## NbSBr (space group R3m)
optB86b-vdW results
density: 5.11 g/cm³
energy relative to the most stable decomposition products: 10 meV per atom

## KNi5 (space group P6/mmm)
DFT-r2SCAN results
density: 6.50 g/cm³
energy relative to the most stable decomposition products: 429 meV per atom
cohesive energy: 3.59 eV per atom
density of states at the Fermi level: 1.21 per eV per atom

## Li2ScGaO4 (space group I-4m2)
DFT-r2SCAN results
density: 4.27 g/cm³
energy relative to the most stable decomposition products: 60 meV per atom
cohesive energy: 5.34 eV per atom

## Ba2CoO3(O2) (space group Cmcm)
r²SCAN+U results
density: 5.73 g/cm³
energy relative to the most stable decomposition products: 25 meV per atom
density of states at the Fermi level: 0.38 per eV per atom

## FeCl2F (space group C2)
r²SCAN+U results
density: 3.25 g/cm³
energy relative to the most stable decomposition products: 123 meV per atom

## Mn3Cr2S8 (space group Imm2)
r²SCAN+rVV10 results
density: 3.61 g/cm³
energy relative to the most stable decomposition products: 21 meV per atom
cohesive energy: 4.21 eV per atom
density of states at the Fermi level: 0.03 per eV per atom

## MnBr (space group C2/m)
r²SCAN+U+rVV10 results
density: 4.38 g/cm³
energy relative to the most stable decomposition products: 293 meV per atom

## Sr2Ti3O8 (space group C2/m)
DFT-r2SCAN results
density: 4.29 g/cm³
energy relative to the most stable decomposition products: 46 meV per atom
cohesive energy: 6.48 eV per atom

## KSnP (space group P63mc)
DFT-PBE results
density: 3.44 g/cm³
energy relative to the most stable decomposition products: -38 meV per atom
cohesive energy: 2.88 eV per atom

## Lu3PS3 (space group Pm-3m)
DFT-r2SCAN results
density: 6.87 g/cm³
energy relative to the most stable decomposition products: 99 meV per atom
cohesive energy: 5.68 eV per atom

## TlCrO2 (space group R-3m)
r²SCAN+rVV10 results
density: 9.25 g/cm³
cohesive energy: 4.67 eV per atom
density of states at the Fermi level: 0.312 per eV per atom

## Si2H3O(OH)Cl2 (space group P1)
r²SCAN+rVV10 results
density: 1.78 g/cm³
energy relative to the most stable decomposition products: 117 meV per atom
cohesive energy: 3.91 eV per atom

## K4BeAs2 (space group R-3m)
r²SCAN+rVV10 results
density: 2.22 g/cm³
cohesive energy: 2.51 eV per atom

## AgSbF9 (space group P1)
r²SCAN+rVV10 results
density: 4.53 g/cm³
energy relative to the most stable decomposition products: 65 meV per atom
cohesive energy: 2.97 eV per atom

## Tl2IBr (space group R-3m)
r²SCAN+rVV10 results
density: 6.58 g/cm³
energy relative to the most stable decomposition products: 28 meV per atom
cohesive energy: 2.72 eV per atom

## Ac2CoMoO6 (space group P-1)
r²SCAN+U results
density: 8.76 g/cm³
energy relative to the most stable decomposition products: 8 meV per atom

## Sm4N2S3 (space group C2/m)
r²SCAN+rVV10 results
density: 5.94 g/cm³
energy relative to the most stable decomposition products: -12 meV per atom

## N3S4Cl (space group Fmm2)
r²SCAN+D4 results
density: 2.08 g/cm³
energy relative to the most stable decomposition products: 413 meV per atom

## LaFeRh4 (space group Cmmm)
DFT-PBE results
density: 9.76 g/cm³
energy relative to the most stable decomposition products: 84 meV per atom
cohesive energy: 5.63 eV per atom
density of states at the Fermi level: 1.23 per eV per atom

## LiTiPdGa (space group F-43m)
r²SCAN+rVV10 results
density: 6.82 g/cm³
cohesive energy: 3.93 eV per atom
density of states at the Fermi level: 0.395 per eV per atom

## layered Li2MnO3 (space group C2/m)
DFT-r2SCAN results
density: 3.95 g/cm³
energy relative to the most stable decomposition products: -91 meV per atom
cohesive energy: 4.74 eV per atom
lab value: density 3.9 g/cm³ (monoclinic)

## KCu4Se3 (space group P4/mmm)
r²SCAN+rVV10 results
density: 5.80 g/cm³
energy relative to the most stable decomposition products: 14 meV per atom
cohesive energy: 3.64 eV per atom
density of states at the Fermi level: 0.36 per eV per atom

## Cs4Rb3Fe2F11 (space group I4/mmm)
r²SCAN+U results
density: 4.48 g/cm³
energy relative to the most stable decomposition products: 10 meV per atom

## Ta2GeC (space group P63/mmc)
DFT-PBE results
density: 12.93 g/cm³
energy relative to the most stable decomposition products: -13 meV per atom
cohesive energy: 7.46 eV per atom
density of states at the Fermi level: 0.33 per eV per atom